First-principles data

compound	system	theory	result
Mo + Os system (two neutral atoms in free space)	lowest electronic state found, unrestricted calculation	scalar-relativistic r2SCAN	expectation value of S² (0.8 Å apart) 2.38; expectation value of S² (0.9 Å apart) 2.09; expectation value of S² (1 Å apart) 2.05; expectation value of S² (1.1 Å apart) 2.04; expectation value of S² (1.2 Å apart) 1.04; expectation value of S² (1.3 Å apart) 2.01
Li + Os system (two neutral atoms in free space)	lowest electronic state found, unrestricted calculation	scalar-relativistic r2SCAN	expectation value of S² (0.9 Å apart) 0.76; expectation value of S² (1 Å apart) 0.76; expectation value of S² (1.1 Å apart) 0.76; expectation value of S² (1.2 Å apart) 0.77; expectation value of S² (1.3 Å apart) 3.83; expectation value of S² (1.4 Å apart) 3.83
Se + Os system (two neutral atoms in free space)	lowest electronic state found, unrestricted calculation	scalar-relativistic r2SCAN	expectation value of S² (0.8 Å apart) 2.01; expectation value of S² (0.9 Å apart) 2.01; expectation value of S² (1 Å apart) 2.02; expectation value of S² (1.1 Å apart) 2.01; expectation value of S² (1.2 Å apart) 0.00; expectation value of S² (1.3 Å apart) 0.00
an isolated pair of neutral Sr and Pb atoms	lowest electronic state found, spin-unrestricted	scalar-relativistic r2SCAN	expectation value of S² (2.4 Å apart) 2.49; expectation value of S² (2.6 Å apart) 2.48; expectation value of S² (2.8 Å apart) 2.49
Ne + Kr system (two neutral atoms in free space)	lowest electronic state found, unrestricted calculation	scalar-relativistic r2SCAN	expectation value of S² (0.45 Å apart) 0.00; expectation value of S² (0.5 Å apart) 0.00; expectation value of S² (0.6 Å apart) 0.00; expectation value of S² (0.7 Å apart) 0.00; expectation value of S² (0.8 Å apart) 0.00; expectation value of S² (0.9 Å apart) 0.00
H + V system (two neutral atoms in free space)	lowest electronic state found, unrestricted calculation	scalar-relativistic r2SCAN	expectation value of S² (0.6 Å apart) 6.00; expectation value of S² (0.7 Å apart) 6.00; expectation value of S² (0.8 Å apart) 6.00; expectation value of S² (0.9 Å apart) 6.00; expectation value of S² (1 Å apart) 6.01; expectation value of S² (1.1 Å apart) 6.01
Cr + Co system (two neutral atoms in free space)	lowest electronic state found, unrestricted calculation	scalar-relativistic r2SCAN	expectation value of S² (0.5 Å apart) 0.76; expectation value of S² (0.6 Å apart) 3.75; expectation value of S² (0.7 Å apart) 3.77; expectation value of S² (0.8 Å apart) 3.77; expectation value of S² (0.9 Å apart) 3.79; expectation value of S² (1 Å apart) 3.80
He + Y system (two neutral atoms in free space)	lowest electronic state found, unrestricted calculation	scalar-relativistic r2SCAN	expectation value of S² (2.2 Å apart) 1.25; expectation value of S² (2.4 Å apart) 1.25; expectation value of S² (2.6 Å apart) 1.24; expectation value of S² (2.8 Å apart) 1.23; expectation value of S² (3 Å apart) 1.22; expectation value of S² (3.25 Å apart) 1.21
Be + Cs system (two neutral atoms in free space)	lowest electronic state found, unrestricted calculation	scalar-relativistic r2SCAN	expectation value of S² (0.9 Å apart) 3.76; expectation value of S² (1 Å apart) 3.76; expectation value of S² (1.1 Å apart) 3.76; expectation value of S² (1.2 Å apart) 3.76; expectation value of S² (1.3 Å apart) 3.76; expectation value of S² (1.4 Å apart) 3.76
Rb + Te system (two neutral atoms in free space)	lowest electronic state found, unrestricted calculation	scalar-relativistic r2SCAN	expectation value of S² (0.3 Å apart) 3.77; expectation value of S² (0.35 Å apart) 3.76; expectation value of S² (0.4 Å apart) 0.75; expectation value of S² (0.45 Å apart) 3.76; expectation value of S² (0.5 Å apart) 15.75; expectation value of S² (0.6 Å apart) 3.77
Kr + Ta system (two neutral atoms in free space)	lowest electronic state found, unrestricted calculation	scalar-relativistic r2SCAN	expectation value of S² (2.4 Å apart) 8.76; expectation value of S² (2.6 Å apart) 3.79; expectation value of S² (2.8 Å apart) 3.79; expectation value of S² (3 Å apart) 3.80; expectation value of S² (3.25 Å apart) 3.80; expectation value of S² (3.5 Å apart) 3.79
an isolated pair of neutral Y and Re atoms	lowest electronic state found, spin-unrestricted	scalar-relativistic r2SCAN	expectation value of S² (0.8 Å apart) 0.00; expectation value of S² (0.9 Å apart) 0.00; expectation value of S² (1 Å apart) 0.00; expectation value of S² (1.1 Å apart) 0.00; expectation value of S² (1.2 Å apart) 0.00; expectation value of S² (1.3 Å apart) 0.00